Relaxed structures from a DFT study of these cases, among others:
- tricarbonyl(trimethylenemethane)ruthenium adsorbed on a full inhibitor layer of trimethoxy(propyl)silane (bound by Si(nPr)(OMe)3 → SiC6H15O3* + ½ H2; 1.4 per nm²) on bare Co(0001)
- the reaction Ru(tmm)(CO)3 → Ru(tmm)(CO)2* + CO* (Ru(tmm)(CO)3 = tricarbonyl(trimethylenemethane)ruthenium) at a full inhibitor layer of trimethoxy(propyl)silane (bound by Si(nPr)(OMe)3 → SiC6H15O3* + ½ H2; 1.4 per nm²) on bare Co(0001)
- the reaction Ru(tmm)(CO)3 → C7H5O3Ru* + H* (by C-H scission; Ru(tmm)(CO)3 = tricarbonyl(trimethylenemethane)ruthenium) at a full inhibitor layer of trimethoxy(propyl)silane (bound by Si(nPr)(OMe)3 → SiC6H15O3* + ½ H2; 1.4 per nm²) on bare Co(0001)
- the reaction Ru(tmm)(CO)3 → Ru(tmm)(CO)3* (between the inhibitors; Ru(tmm)(CO)3 = tricarbonyl(trimethylenemethane)ruthenium) at a full inhibitor layer of trimethoxy(propyl)silane (bound by Si(nPr)(OMe)3 → SiC6H15O3* + ½ H2; 1.4 per nm²) on bare Co(0001)
- the reaction [C3H9O3Si]* + Ru(tmm)(CO)3 → [C3H9O3Si]Ru(tmm)(CO)2* + CO (Ru(tmm)(CO)3 = tricarbonyl(trimethylenemethane)ruthenium) at a full inhibitor layer of trimethoxy(propyl)silane (bound by Si(nPr)(OMe)3 → SiC6H15O3* + ½ H2; 1.4 per nm²) on bare Co(0001)
- tricarbonyl(trimethylenemethane)ruthenium adsorbed on a full inhibitor layer of trimethoxy(propyl)silane (bound by Si(nPr)(OMe)3 → SiC6H15O3* + ½ H2; 1.4 per nm²), less one molecule per cell, on bare Co(0001)
- the reaction Ru(tmm)(CO)3 → Ru(tmm)(CO)2* + CO* (Ru(tmm)(CO)3 = tricarbonyl(trimethylenemethane)ruthenium) at a full inhibitor layer of trimethoxy(propyl)silane (bound by Si(nPr)(OMe)3 → SiC6H15O3* + ½ H2; 1.4 per nm²), less one molecule per cell, on bare Co(0001)
- the reaction Ru(tmm)(CO)3 → C7H5O3Ru* + H* (by C-H scission; Ru(tmm)(CO)3 = tricarbonyl(trimethylenemethane)ruthenium) at a full inhibitor layer of trimethoxy(propyl)silane (bound by Si(nPr)(OMe)3 → SiC6H15O3* + ½ H2; 1.4 per nm²), less one molecule per cell, on bare Co(0001)

They can include metastable forms and reference structures, such as a clean host or a free molecule. Learned potentials proposed many of the starting structures, and made any amorphous part.

A slab (C19Co112H36O9RuSi2, net moment 199.2 μB), relaxed in r2SCAN+rVV10 with the first 56 atoms held:
179
Lattice="13.0347 0 0 -6.5174 11.2884 0 0 0 27.5" pbc="T T F"
Co 3.724 0.537 6
Co 10.242 0.537 6
Co -0.466 1.344 6
Co 6.052 1.344 6
Co 1.862 2.15 6
Co 8.38 2.15 6
Co 4.19 2.957 6
Co 10.707 2.957 6
Co 0 3.763 6
Co 6.517 3.763 6
Co 2.328 4.569 6
Co 8.845 4.569 6
Co -1.862 5.375 6
Co 4.655 5.375 6
Co 0.465 6.182 6
Co 6.983 6.182 6
Co -3.724 6.988 6
Co 2.793 6.988 6
Co -1.397 7.794 6
Co 5.121 7.794 6
Co 0.931 8.601 6
Co 7.448 8.601 6
Co -3.259 9.407 6
Co 3.259 9.407 6
Co -0.931 10.213 6
Co 5.586 10.213 6
Co -5.121 11.02 6
Co 1.397 11.02 6
Co 5.121 0.269 8.001
Co 11.638 0.269 8.001
Co 0.931 1.075 8.001
Co 7.448 1.075 8.001
Co 3.259 1.881 8.001
Co 9.776 1.881 8.001
Co -0.931 2.688 8.001
Co 5.586 2.688 8.001
Co 1.397 3.494 8.001
Co 7.914 3.494 8.001
Co 3.724 4.3 8.001
Co 10.242 4.3 8.001
Co -0.465 5.107 8.001
Co 6.052 5.107 8.001
Co 1.862 5.913 8.001
Co 8.38 5.913 8.001
Co -2.328 6.719 8.001
Co 4.19 6.719 8.001
Co 0 7.526 8.001
Co 6.517 7.526 8.001
Co -4.19 8.332 8.001
Co 2.328 8.332 8.001
Co -1.862 9.138 8.001
Co 4.655 9.138 8.001
Co 0.466 9.945 8.001
Co 6.983 9.945 8.001
Co -3.724 10.751 8.001
Co 2.793 10.751 8.001
Co 3.727 0.544 10.043
Co 10.247 0.561 10.043
Co 6.05 1.345 10.041
Co -0.462 1.353 10.033
Co 4.191 2.972 10.035
Co 7.009 6.187 10.047
Co 7.451 8.613 10.043
Co -3.258 9.414 10.046
Co -0.933 10.216 10.036
Co 5.591 10.218 10.038
Co -5.115 11.025 10.048
Co 1.4 11.026 10.026
Co 1.866 2.17 10.064
Co 8.391 2.168 10.078
Co 10.697 2.987 10.093
Co 0.02 3.764 10.059
Co 6.54 3.767 10.056
Co 2.325 4.584 10.105
Co 8.854 4.561 10.141
Co -1.872 5.383 10.094
Co 4.654 5.397 10.069
Co 0.503 6.178 10.054
Co -3.708 6.994 10.077
Co -1.395 7.782 10.059
Co 5.116 7.782 10.065
Co 0.946 8.603 10.051
Co 3.257 9.394 10.051
Co 2.794 6.988 10.156
Co 11.665 0.267 11.946
Co 0.931 1.051 11.949
Co 7.433 1.051 11.94
Co 5.575 2.675 11.936
Co -0.449 5.1 11.938
Co 6.064 5.109 11.935
Co 0.019 7.51 11.934
Co 4.671 9.168 11.944
Co 0.441 9.965 11.933
Co 2.796 10.761 11.913
Co 5.112 0.274 11.976
Co 3.267 1.847 11.952
Co 9.797 1.844 12.026
Co -0.929 2.701 11.953
Co 3.754 4.257 11.995
Co 8.381 5.972 12.023
Co 6.539 7.544 11.95
Co -4.195 8.39 11.97
Co -1.86 9.168 11.95
Co 6.989 9.948 11.982
Co -3.725 10.756 11.979
Co 1.403 3.449 12.103
Co 7.866 3.46 12.076
Co 4.237 6.744 12.086
Co -2.307 6.764 12.111
Co 2.303 8.394 12.057
Co 10.286 4.325 12.261
Co 1.834 5.914 12.263
C 2.4 4.526 13.499
C -3.282 5.7 13.508
H 0.765 3.093 13.836
H 3.47 4.466 13.861
H 8.687 5.787 13.881
H -1.703 7.177 13.853
O 10.08 1.74 14.151
O 8.001 3.36 14.243
Si 9.685 3.387 14.172
Si 2.399 6.837 14.193
O 2.194 8.525 14.231
O 4.081 6.735 14.327
C 1.553 3.678 14.429
H 0.921 10.117 14.434
C -2.404 6.498 14.451
H 2.89 1.987 14.606
H 3.26 11.076 14.678
H 0.185 8.548 14.823
H 4.727 8.673 14.752
H -3.855 8.037 14.888
C 1.1 9.145 14.903
O 5.449 0.52 14.994
C 9.516 0.783 15.047
H 0.917 4.323 15.041
H 6.945 5.001 14.959
H -1.692 5.844 14.959
H 5.916 7.372 14.965
H 8.427 0.883 15.081
H 6.146 3.425 15.091
C 4.867 7.644 15.098
C 7.106 3.94 15.182
C 2.327 2.663 15.259
C -3.167 7.378 15.427
O 10.082 3.817 15.723
O 1.742 6.472 15.669
H -1.184 2.705 15.781
H 1.653 2.054 15.866
H 3.036 3.162 15.924
H 9.93 0.927 16.048
H -2.486 8.003 16.009
H 1.349 9.281 15.961
C 5.564 0.729 16.112
H -3.742 6.757 16.118
H 7.502 3.832 16.194
H 4.596 7.573 16.156
C -1.734 3.464 16.35
H 3.369 5.417 16.438
H -1.094 4.347 16.458
C 2.404 5.832 16.741
H 1.783 5.017 17.124
H 11.085 3.068 17.345
H 2.575 6.547 17.552
H -3.245 10.749 17.595
H -1.159 9.432 17.703
Ru 5.658 0.972 18.007
C 5.144 2.809 18.035
O 4.826 3.91 18.076
C 7.536 1.294 18.167
O 8.658 1.473 18.31
C 3.647 0.068 18.41
C -0.83 10.073 18.512
H 2.941 0.759 18.853
H 0.064 9.757 19.036
C -1.802 10.853 19.215
C 5.255 0.494 20.159
H 4.584 1.193 20.643
H 6.137 0.214 20.721

A slab (C19Co112H36O9RuSi2, net moment 199.5 μB), relaxed in r2SCAN+rVV10 with the first 56 atoms held:
179
Lattice="13.0347 0 0 -6.5174 11.2884 0 0 0 27.5" pbc="T T F"
Co 3.724 0.537 6
Co 10.242 0.537 6
Co -0.466 1.344 6
Co 6.052 1.344 6
Co 1.862 2.15 6
Co 8.38 2.15 6
Co 4.19 2.957 6
Co 10.707 2.957 6
Co 0 3.763 6
Co 6.517 3.763 6
Co 2.328 4.569 6
Co 8.845 4.569 6
Co -1.862 5.375 6
Co 4.655 5.375 6
Co 0.465 6.182 6
Co 6.983 6.182 6
Co -3.724 6.988 6
Co 2.793 6.988 6
Co -1.397 7.794 6
Co 5.121 7.794 6
Co 0.931 8.601 6
Co 7.448 8.601 6
Co -3.259 9.407 6
Co 3.259 9.407 6
Co -0.931 10.213 6
Co 5.586 10.213 6
Co -5.121 11.02 6
Co 1.397 11.02 6
Co 5.121 0.269 8.001
Co 11.638 0.269 8.001
Co 0.931 1.075 8.001
Co 7.448 1.075 8.001
Co 3.259 1.881 8.001
Co 9.776 1.881 8.001
Co -0.931 2.688 8.001
Co 5.586 2.688 8.001
Co 1.397 3.494 8.001
Co 7.914 3.494 8.001
Co 3.724 4.3 8.001
Co 10.242 4.3 8.001
Co -0.465 5.107 8.001
Co 6.052 5.107 8.001
Co 1.862 5.913 8.001
Co 8.38 5.913 8.001
Co -2.328 6.719 8.001
Co 4.19 6.719 8.001
Co 0 7.526 8.001
Co 6.517 7.526 8.001
Co -4.19 8.332 8.001
Co 2.328 8.332 8.001
Co -1.862 9.138 8.001
Co 4.655 9.138 8.001
Co 0.466 9.945 8.001
Co 6.983 9.945 8.001
Co -3.724 10.751 8.001
Co 2.793 10.751 8.001
Co 3.727 0.54 10.046
Co 10.246 0.545 10.027
Co 4.193 2.97 10.041
Co 10.718 2.98 10.049
Co -1.386 7.792 10.04
Co 7.448 8.613 10.048
Co -3.26 9.409 10.049
Co -0.935 10.215 10.043
Co 5.588 10.22 10.045
Co -5.118 11.023 10.049
Co 1.402 11.032 10.039
Co -0.469 1.35 10.054
Co 6.051 1.343 10.054
Co 1.862 2.169 10.066
Co 8.372 2.179 10.066
Co 0.014 3.761 10.063
Co 6.537 3.765 10.075
Co 2.321 4.581 10.106
Co 8.848 4.555 10.14
Co -1.872 5.381 10.064
Co 4.648 5.395 10.072
Co 0.497 6.183 10.056
Co 7.004 6.185 10.05
Co -3.719 6.992 10.073
Co 5.11 7.784 10.066
Co 0.946 8.603 10.062
Co 3.249 9.401 10.067
Co 2.791 6.989 10.156
Co -0.469 5.12 11.925
Co 6.065 5.098 11.945
Co 6.534 7.545 11.949
Co 4.669 9.172 11.947
Co 0.445 9.964 11.937
Co 2.803 10.801 11.945
Co 5.118 0.269 11.982
Co 11.63 0.282 11.98
Co 0.924 1.044 11.952
Co 7.454 1.064 11.967
Co 3.269 1.844 11.95
Co 9.793 1.896 11.957
Co -0.966 2.694 11.972
Co 5.582 2.678 11.955
Co 3.74 4.257 11.996
Co 8.365 5.955 12.036
Co -2.32 6.737 12.045
Co -0.01 7.518 11.955
Co -4.18 8.379 11.987
Co -1.858 9.133 11.96
Co 6.983 9.946 11.982
Co -3.725 10.752 11.974
Co 1.379 3.439 12.109
Co 7.898 3.455 12.147
Co 10.254 4.35 12.142
Co 4.232 6.737 12.087
Co 2.309 8.402 12.071
Co 1.81 5.922 12.236
C -3.307 5.808 13.438
C 2.336 4.546 13.491
H 8.579 5.831 13.694
H 0.773 3 13.757
H 3.4 4.449 13.859
Si 9.555 2.273 14.133
Si 2.391 6.792 14.187
O 4.079 6.681 14.275
O 2.233 8.484 14.28
O 8.233 3.312 14.358
C 1.461 3.695 14.382
H 1.063 10.153 14.486
H 3.568 10.599 14.517
H 0.164 8.618 14.585
H 5.974 7.287 14.734
H 2.986 2.221 14.797
O 10.92 2.923 14.837
H -1.649 5.833 14.812
C -2.733 5.984 14.829
H 0.719 4.309 14.896
H -2.57 8.151 14.885
H 4.741 8.555 14.916
C 1.097 9.125 14.859
H 6.545 2.284 15
O -1.408 11.226 14.952
C 4.952 7.492 15.062
O 9.119 1.036 15.162
H 6.54 4.048 15.229
C 2.234 2.804 15.341
C 7.157 3.148 15.278
C -3.068 7.348 15.437
H -4.144 7.542 15.392
C 3.507 11.26 15.392
H 9.879 5.198 15.466
H 11.036 0.334 15.609
O 1.728 6.309 15.622
H 1.576 2.103 15.859
H 1.191 9.147 15.948
C 5.294 0.061 16.073
H 2.744 3.421 16.086
H 4.849 7.232 16.119
C 11.199 2.951 16.229
H 3.15 10.68 16.245
H 7.539 3.011 16.293
H -0.946 2.347 16.433
H -1.629 3.98 16.536
H -2.758 7.383 16.485
H 10.369 2.56 16.825
C 2.14 6.753 16.901
H 2.584 7.754 16.873
H 2.875 6.06 17.323
H -1.058 8.645 17.465
H 1.269 6.778 17.559
H -3.269 9.74 17.561
Ru 5.492 0.163 17.972
C 7.343 0.641 18.076
O 8.45 0.897 18.209
C 4.813 1.939 18.16
O 4.398 2.998 18.302
C -0.753 9.253 18.308
C -2.914 10.323 18.403
H 0.195 8.996 18.765
H -3.66 10.903 18.932
C -1.757 9.876 19.114
C -1.261 10.786 20.1
H -0.326 10.559 20.596
H 4.547 0.088 20.667

A slab (C19Co112H36O9RuSi2, net moment 198.8 μB), relaxed in r2SCAN+rVV10 with the first 56 atoms held:
179
Lattice="13.0347 0 0 -6.5174 11.2884 0 0 0 27.5" pbc="T T F"
Co 3.724 0.537 6
Co 10.242 0.537 6
Co -0.466 1.344 6
Co 6.052 1.344 6
Co 1.862 2.15 6
Co 8.38 2.15 6
Co 4.19 2.957 6
Co 10.707 2.957 6
Co 0 3.763 6
Co 6.517 3.763 6
Co 2.328 4.569 6
Co 8.845 4.569 6
Co -1.862 5.375 6
Co 4.655 5.375 6
Co 0.465 6.182 6
Co 6.983 6.182 6
Co -3.724 6.988 6
Co 2.793 6.988 6
Co -1.397 7.794 6
Co 5.121 7.794 6
Co 0.931 8.601 6
Co 7.448 8.601 6
Co -3.259 9.407 6
Co 3.259 9.407 6
Co -0.931 10.213 6
Co 5.586 10.213 6
Co -5.121 11.02 6
Co 1.397 11.02 6
Co 5.121 0.269 8.001
Co 11.638 0.269 8.001
Co 0.931 1.075 8.001
Co 7.448 1.075 8.001
Co 3.259 1.881 8.001
Co 9.776 1.881 8.001
Co -0.931 2.688 8.001
Co 5.586 2.688 8.001
Co 1.397 3.494 8.001
Co 7.914 3.494 8.001
Co 3.724 4.3 8.001
Co 10.242 4.3 8.001
Co -0.465 5.107 8.001
Co 6.052 5.107 8.001
Co 1.862 5.913 8.001
Co 8.38 5.913 8.001
Co -2.328 6.719 8.001
Co 4.19 6.719 8.001
Co 0 7.526 8.001
Co 6.517 7.526 8.001
Co -4.19 8.332 8.001
Co 2.328 8.332 8.001
Co -1.862 9.138 8.001
Co 4.655 9.138 8.001
Co 0.466 9.945 8.001
Co 6.983 9.945 8.001
Co -3.724 10.751 8.001
Co 2.793 10.751 8.001
Co 3.7 0.537 10.038
Co 10.246 0.568 10.049
Co -0.451 1.363 10.028
Co 6.079 1.369 10.035
Co 0.015 3.776 10.046
Co 6.535 3.755 10.045
Co 7.009 6.179 10.018
Co 5.118 7.787 10.032
Co 7.452 8.624 10.029
Co 3.251 9.405 10.025
Co -0.917 10.195 10.017
Co 5.604 10.226 10.022
Co 1.375 11.018 10.038
Co 8.395 2.135 10.098
Co 1.855 2.189 10.074
Co 4.199 2.961 10.062
Co 10.684 2.986 10.098
Co 2.328 4.593 10.079
Co 8.862 4.572 10.105
Co -1.881 5.37 10.074
Co 4.659 5.388 10.056
Co 0.487 6.197 10.063
Co -3.718 7.014 10.06
Co 2.807 6.992 10.115
Co -1.386 7.79 10.063
Co 0.944 8.591 10.099
Co -3.252 9.441 10.06
Co -5.11 11.035 10.112
Co 5.117 0.301 11.865
Co 11.675 0.265 11.913
Co -0.935 2.719 11.937
Co -0.502 5.116 11.927
Co 6.078 5.076 11.917
Co 6.53 7.509 11.891
Co 4.676 9.165 11.901
Co 2.778 10.772 11.896
Co 0.929 1.098 12
Co 3.227 1.836 11.96
Co 5.568 2.717 12.016
Co 7.94 3.447 11.987
Co 3.715 4.272 11.972
Co 8.346 5.953 12.002
Co -2.386 6.715 12.04
Co 4.276 6.717 12.038
Co -0.013 7.478 12.026
Co -4.182 8.405 11.962
Co 2.368 8.39 12.032
Co -1.836 9.144 12.001
Co 0.457 9.949 12.042
Co 6.982 9.906 12.007
Co 7.43 1.042 12.096
Co 9.803 1.841 12.09
Co 1.378 3.547 12.085
Co 1.863 5.959 12.134
Co 10.244 4.33 12.3
Co -3.659 10.743 12.286
C 6.085 1.182 13.467
C 9.664 5.759 13.495
C -0.617 8.921 13.529
C 2.297 4.714 13.596
H 8.517 5.681 13.691
C 2.149 0.778 13.787
C -4.809 9.654 13.763
H 1.045 0.975 13.882
H 0.791 3.154 13.95
H 3.332 4.444 13.929
H 7.12 9.878 13.859
O 5.642 2.131 14.134
O -0.273 7.868 14.094
O 2.361 8.374 14.083
H 11.437 0.031 14.24
H 2.722 1.592 14.236
Si 2.608 6.702 14.214
O 4.289 6.693 14.187
H -4.603 8.686 14.229
Ru -1.161 10.67 14.196
O 10.086 1.588 14.304
Si 10.012 3.293 14.255
C -4.015 10.751 14.307
C 1.303 3.994 14.504
H -2.58 7.49 14.487
H 5.32 4.928 14.621
H 0.458 4.65 14.727
H 4.126 9.261 14.721
H 2.668 10.301 14.673
C -2.861 6.465 14.757
C 11.16 0.869 14.894
C 3.049 9.306 14.914
H 12.037 1.505 15.041
O 8.534 3.556 14.959
C 5.183 5.946 15.01
H 6.15 6.45 14.996
H -1.933 5.997 15.082
O -1.801 3.721 15.292
C -2.988 10.555 15.31
H 7.962 1.673 15.638
H 2.882 2.985 15.623
H 8.281 7.111 15.609
C 1.892 3.419 15.792
O 2.245 6.447 15.795
H -3.052 9.597 15.825
C -0.143 10.679 15.753
H 10.836 0.463 15.858
C 9.167 6.54 15.903
H 3.603 0.092 16.018
C 7.98 2.713 15.966
H 4.794 5.905 16.03
H 2.854 9.084 15.966
H 6.956 3.037 16.15
H 1.25 2.641 16.21
H 8.826 5.549 16.199
H 0.874 7.922 16.328
H 0.262 6.267 16.377
H 2.013 4.213 16.529
C 1.142 6.892 16.564
C -1.818 3.641 16.705
O 0.542 10.644 16.688
H -3.424 7.04 16.767
H 8.553 2.782 16.897
H 11.027 2.62 17.057
H -0.839 3.955 17.074
H 10.457 4.302 17.131
H 1.417 6.816 17.618

A slab (C12Co112H30O6Si2, net moment 199.8 μB), relaxed in r2SCAN+rVV10 with the first 56 atoms held:
162
Lattice="13.0347 0 0 -6.5174 11.2884 0 0 0 25" pbc="T T F"
Co 3.724 0.537 6
Co 10.242 0.537 6
Co -0.466 1.344 6
Co 6.052 1.344 6
Co 1.862 2.15 6
Co 8.38 2.15 6
Co 4.19 2.957 6
Co 10.707 2.957 6
Co 0 3.763 6
Co 6.517 3.763 6
Co 2.328 4.569 6
Co 8.845 4.569 6
Co -1.862 5.375 6
Co 4.655 5.375 6
Co 0.465 6.182 6
Co 6.983 6.182 6
Co -3.724 6.988 6
Co 2.793 6.988 6
Co -1.397 7.794 6
Co 5.121 7.794 6
Co 0.931 8.601 6
Co 7.448 8.601 6
Co -3.259 9.407 6
Co 3.259 9.407 6
Co -0.931 10.213 6
Co 5.586 10.213 6
Co -5.121 11.02 6
Co 1.397 11.02 6
Co 5.121 0.269 8.001
Co 11.638 0.269 8.001
Co 0.931 1.075 8.001
Co 7.448 1.075 8.001
Co 3.259 1.881 8.001
Co 9.776 1.881 8.001
Co -0.931 2.688 8.001
Co 5.586 2.688 8.001
Co 1.397 3.494 8.001
Co 7.914 3.494 8.001
Co 3.724 4.3 8.001
Co 10.242 4.3 8.001
Co -0.465 5.107 8.001
Co 6.052 5.107 8.001
Co 1.862 5.913 8.001
Co 8.38 5.913 8.001
Co -2.328 6.719 8.001
Co 4.19 6.719 8.001
Co 0 7.526 8.001
Co 6.517 7.526 8.001
Co -4.19 8.332 8.001
Co 2.328 8.332 8.001
Co -1.862 9.138 8.001
Co 4.655 9.138 8.001
Co 0.466 9.945 8.001
Co 6.983 9.945 8.001
Co -3.724 10.751 8.001
Co 2.793 10.751 8.001
Co 10.248 0.546 10.043
Co 6.054 1.344 10.047
Co 1.864 2.163 10.047
Co 4.185 2.969 10.035
Co 4.66 5.392 10.047
Co 7.01 6.189 10.04
Co -1.387 7.789 10.043
Co 7.455 8.617 10.046
Co -0.934 10.215 10.044
Co 5.589 10.22 10.048
Co 1.404 11.028 10.04
Co 3.726 0.543 10.055
Co -0.466 1.351 10.06
Co 8.385 2.172 10.073
Co 10.717 2.98 10.066
Co 0.006 3.768 10.065
Co 6.541 3.76 10.062
Co 2.322 4.598 10.1
Co 8.859 4.553 10.132
Co -1.862 5.369 10.099
Co 0.49 6.168 10.085
Co -3.713 6.987 10.068
Co 5.112 7.789 10.061
Co 0.946 8.603 10.056
Co -3.257 9.411 10.051
Co 3.251 9.4 10.073
Co -5.114 11.028 10.052
Co 2.783 6.983 10.151
Co 5.556 2.678 11.945
Co 6.069 5.101 11.924
Co 0.001 7.521 11.943
Co 6.54 7.552 11.935
Co 0.445 9.964 11.942
Co 5.117 0.273 11.978
Co 11.636 0.28 11.987
Co 7.447 1.049 11.957
Co 0.938 1.062 11.969
Co 3.263 1.881 11.967
Co 9.805 1.904 12
Co -0.96 2.664 11.991
Co 1.4 3.453 12.01
Co 3.748 4.317 11.957
Co 8.355 5.944 12.032
Co -2.304 6.723 12.037
Co -4.178 8.371 11.989
Co -1.853 9.142 11.961
Co 4.673 9.171 11.954
Co 6.993 9.955 11.972
Co -3.714 10.758 11.982
Co 2.802 10.796 11.956
Co 7.869 3.441 12.105
Co -0.431 5.085 12.051
Co 4.238 6.727 12.058
Co 2.31 8.389 12.077
Co 10.251 4.34 12.177
Co 1.836 5.908 12.354
C -3.354 5.872 13.447
C 0.925 4.655 13.49
H 1.646 3.739 13.656
H 8.592 5.601 13.727
Si 9.311 2.239 14.156
Si 2.718 6.833 14.177
O 4.412 6.99 14.208
O 7.867 3.133 14.298
O 2.312 8.474 14.302
H 6.176 5.961 14.435
H -0.935 4.489 14.532
H -1.801 6.864 14.558
H 0.244 8.357 14.611
H 3.747 10.639 14.626
H 5.873 3.329 14.715
C -2.789 6.423 14.741
H -3.855 8.31 14.726
H 0.976 9.978 14.688
H 6.467 1.657 14.789
C 0.119 4.66 14.782
C 1.121 8.926 14.947
C 6.71 2.698 15.018
C 5.261 6.163 15.001
O 8.935 0.895 15.066
O 10.393 3.065 15.115
H 4.774 5.215 15.244
H 0.405 2.581 15.302
H 0.177 5.642 15.253
H -2.615 5.588 15.428
C -3.704 7.453 15.392
C 9.965 0.001 15.459
H 8.348 7.024 15.606
C 0.561 3.567 15.749
O 2.378 6.181 15.655
H 10.853 0.539 15.811
H 5.518 6.689 15.924
H 1.62 3.68 15.991
H 1.224 8.83 16.031
H 6.884 2.799 16.093
H -3.277 7.819 16.329
H 3.064 10.662 16.266
C 10.038 3.322 16.467
H 9.111 3.903 16.528
H -0.008 3.608 16.679
H 3.327 7.707 16.731
H -2.193 3.9 16.928
C 2.805 6.756 16.879
H 9.904 2.393 17.031
H 3.479 6.065 17.392
H 1.934 6.929 17.517

A slab (C19Co112H36O9RuSi2, net moment 198.2 μB), relaxed in r2SCAN+rVV10 with the first 56 atoms held:
179
Lattice="13.0347 0 0 -6.5174 11.2884 0 0 0 27.5" pbc="T T F"
Co 3.724 0.537 6
Co 10.242 0.537 6
Co -0.466 1.344 6
Co 6.052 1.344 6
Co 1.862 2.15 6
Co 8.38 2.15 6
Co 4.19 2.957 6
Co 10.707 2.957 6
Co 0 3.763 6
Co 6.517 3.763 6
Co 2.328 4.569 6
Co 8.845 4.569 6
Co -1.862 5.375 6
Co 4.655 5.375 6
Co 0.465 6.182 6
Co 6.983 6.182 6
Co -3.724 6.988 6
Co 2.793 6.988 6
Co -1.397 7.794 6
Co 5.121 7.794 6
Co 0.931 8.601 6
Co 7.448 8.601 6
Co -3.259 9.407 6
Co 3.259 9.407 6
Co -0.931 10.213 6
Co 5.586 10.213 6
Co -5.121 11.02 6
Co 1.397 11.02 6
Co 5.121 0.269 8.001
Co 11.638 0.269 8.001
Co 0.931 1.075 8.001
Co 7.448 1.075 8.001
Co 3.259 1.881 8.001
Co 9.776 1.881 8.001
Co -0.931 2.688 8.001
Co 5.586 2.688 8.001
Co 1.397 3.494 8.001
Co 7.914 3.494 8.001
Co 3.724 4.3 8.001
Co 10.242 4.3 8.001
Co -0.465 5.107 8.001
Co 6.052 5.107 8.001
Co 1.862 5.913 8.001
Co 8.38 5.913 8.001
Co -2.328 6.719 8.001
Co 4.19 6.719 8.001
Co 0 7.526 8.001
Co 6.517 7.526 8.001
Co -4.19 8.332 8.001
Co 2.328 8.332 8.001
Co -1.862 9.138 8.001
Co 4.655 9.138 8.001
Co 0.466 9.945 8.001
Co 6.983 9.945 8.001
Co -3.724 10.751 8.001
Co 2.793 10.751 8.001
Co 10.242 0.562 10.037
Co -0.464 1.375 10.038
Co 6.539 3.757 10.03
Co 4.664 5.386 10.035
Co 7.022 6.195 10.01
Co -3.695 6.992 10.047
Co -1.391 7.78 10.025
Co 5.109 7.779 10.037
Co 0.928 8.601 10.039
Co 7.454 8.642 10.047
Co -3.25 9.405 10.029
Co 3.249 9.393 10.034
Co -0.958 10.237 10.041
Co 5.596 10.208 10.037
Co -5.149 11.023 10.027
Co 1.386 11.025 10.014
Co 3.741 0.572 10.072
Co 6.037 1.343 10.067
Co 1.887 2.174 10.071
Co 8.389 2.156 10.073
Co 4.177 2.966 10.054
Co 10.704 2.975 10.136
Co -0.002 3.759 10.083
Co 2.327 4.605 10.092
Co 8.879 4.561 10.114
Co -1.863 5.355 10.128
Co 0.486 6.155 10.09
Co 2.777 6.979 10.123
Co 11.654 0.257 11.896
Co 7.416 1.047 11.936
Co 5.58 2.739 11.946
Co 6.094 5.14 11.884
Co -0.013 7.521 11.934
Co 6.552 7.559 11.9
Co 4.66 9.143 11.92
Co 0.433 9.943 11.912
Co 2.79 10.747 11.889
Co -3.745 10.772 11.917
Co 0.932 1.125 11.978
Co 1.399 3.521 11.988
Co 7.884 3.482 12
Co 3.738 4.333 11.966
Co 8.377 5.974 11.979
Co 4.24 6.722 12.018
Co -4.177 8.36 12.011
Co 2.305 8.377 12.028
Co -1.845 9.128 12.016
Co 5.142 0.254 12.118
Co 9.755 1.835 12.055
Co 3.303 1.893 12.138
Co -0.962 2.697 12.069
Co -0.432 5.109 12.102
Co -2.314 6.702 12.055
Co 6.942 9.918 12.139
Co 10.223 4.317 12.347
Co 1.858 5.939 12.382
C -3.152 9.481 13.287
C 9.682 5.797 13.498
C 0.968 4.729 13.551
H 1.545 3.737 13.711
H 8.535 5.757 13.668
C 0.375 1.321 13.827
C 4.426 2.805 13.769
H 5.518 3.073 13.768
C 6.73 9.872 14
O 4.461 7.023 14.124
Ru -4.823 11.284 14.056
C 5.346 0.547 14.161
O 9.433 1.53 14.177
Si 9.582 3.224 14.218
Si 2.769 6.955 14.154
O 2.402 8.618 14.209
H 6.332 1 14.292
O -0.508 1.999 14.297
H 3.88 3.614 14.265
C 4.258 1.484 14.352
H 6.165 5.895 14.382
H 3.426 10.836 14.37
O 7.974 3.642 14.514
O -3.388 9.649 14.49
H 1.002 10.089 14.465
H -2.243 7.318 14.557
H -0.804 4.521 14.701
H 0.369 8.448 14.695
H -1.271 10.897 14.7
C -2.874 6.451 14.797
C 0.21 4.901 14.859
C 1.233 9.1 14.87
O 6.151 9.397 14.919
C 9.957 0.464 14.969
C 5.341 6.297 14.982
H 0.11 5.965 15.077
C 3.1 1.184 15.168
H 8.317 7.537 15.173
H 10.982 0.658 15.276
H -2.23 5.755 15.33
H 2.589 2.078 15.518
H 4.816 5.474 15.473
O 10.385 3.579 15.604
C 7.357 3.216 15.723
H 6.301 3.488 15.697
O 2.45 6.461 15.693
C 9.01 6.877 15.699
H 5.751 6.98 15.728
H 9.321 0.319 15.847
H 7.432 2.131 15.854
H 1.421 9.183 15.944
H 3.313 0.472 15.97
H 0.589 3.091 15.994
H 8.455 5.997 16.036
C 0.783 4.16 16.069
H 1.855 4.327 16.164
H 7.826 3.712 16.579
H -3.657 7.414 16.576
H 3.547 8.017 16.574
H 11.5 2.3 16.779
C 10.599 2.914 16.83
C 2.95 7.136 16.838
H 0.31 4.524 16.985
H 9.753 2.281 17.112
H 3.578 6.453 17.415
H 2.112 7.449 17.465
H 10.736 3.671 17.606
